Task: estimate the HSE06 result for Au3PS4 in I-42m (remark: doubtful: it includes the strain energy of another functional's geometry).
Answer: ΔH_f 0.01 eV atom⁻¹